Within r2SCAN+rVV10, trigonal K$_2$NaLiNb$_4$O$_8$ (P$\bar{3}$m1) is found to have an energy above competing phases of 6 meV/atom.
monoclinic Ba$_3$Fe$_2$O$_8$ (C2/m) was studied in r²SCAN, where its largest atomic moment equals 2.05 μB, its magnetisation equals 0.00 T and its lead of parallel spins over the best other order equals -4 meV per magnetic atom.
monoclinic BaAuF$_6$ (C2/m) was studied in r2SCAN+rVV10, where its net moment equals 0.00 μB/atom.
orthorhombic BaAgZnO$_3$ (Amm2) was studied in r²SCAN, where its computed band gap equals 0.00 eV.